formula, space group, system, functional, remark, result
Ga_i in amorphous Zn₂SiO₄, -, "charge +3, mean over cells", DD-PBE0 on r2SCAN geometries, not checked against measurements; a learned potential made the glass; a lower path may be missing, activation barrier for moving 10 Å from the ground-state site 2.67 eV
InSb (F-43m) with S on 6.25% of the Sb sites (9.0×10²⁰ cm⁻³), -, "periodic array of neutral dopants, at the undoped r2SCAN+rVV10 lattice, no spin-orbit coupling", HSE06 on r2SCAN geometries, not checked against measurements, "fraction of spectral weight remaining in the unfolded band at the Fermi surface (FS) 66 %; projection of the band onto S atoms at the Fermi surface 5.5 %; band weight on replaced host atom (undoped, at FS) 3.0 %"
substitutional N on an O site near the amorphous Al₂O₃/amorphous In₃GaZn₂O₈ interface, -, 0.1 Å into the amorphous In3GaZn2O8 from interface 1, TASK, one site in one model; shallow levels aren't counted; includes a wider rearrangement of the stack; a more oxidized form may be more stable; its depth differs with its charge, "preferred charge state for a Fermi level at the valence band top of amorphous In₃GaZn₂O₈ 5 e; q(EF = E_CBM), a-In₃GaZn₂O₈ -1 e"
non-crystalline InGaZnO₄, -, "In atom (bonded to 5 O; 2.20 Å from the defect) at an O vacancy (charge +2; the missing O was bonded to 1 In and 2 Zn; nearest metals Zn at 2.0 Å, In at 2.2 Å, Zn at 2.4 Å, Ga at 2.7 Å and Ga at 2.7 Å)", LAK on r2SCAN geometries, "such values missed their lab check, which had only other elements; a learned potential made the glass; the sign means little, as η is near 1", ¹¹⁵In quadrupolar coupling constant C_Q 257 MHz
MgZn₇Se₈, F4̄3m, "Hᵢ, an ordered alloy", r2SCAN with HSE06 band edges, a lower state may be missing, highest stable charge state 1 e; lower limit of the stable charge states -1 e
aluminum vacancy near the Al₂O₃/Al₀.₂₅Ga₀.₇₅N(0001) interface, -, "6.0 Å into the Al0.25Ga0.75N from interface 1, the Ga face, (0001), of Al0.25Ga0.75N against Al2O3, at a site bonded to 4 N", TASK, one site in one model; a metastable level in HSE06; the defect moves or rebonds away from this site; the same calculation in HSE06 missed its lab check, "ε(+3/+2) − E_VBM, Al₀.₂₅Ga₀.₇₅N 0.59 eV"
SiH(NMe2)3 adsorbed on bare MgO(100), -, "coverage 0.71 per nm², intact", rev-vdW-DF2//r2SCAN+rVV10, not checked against measurements, binding energy to the surface (negative if bound) -0.60 eV
bare Mo(110), -, "band of the Pt-C stretch of CH3 bonded to Pt (mixed with the Pt-C stretch of CH3 bonded to two Mo and Pt; one mode per cell) at the reacting site after the step Pt(MeCp)Me3 → Pt(MeCp)Me2* + Me*, 1.1 nm² cell", DFT (PBEsol), "other bonds also changed, which the equation doesn't show; the product may have lower forms", average length of the stretching bonds 2.100 Å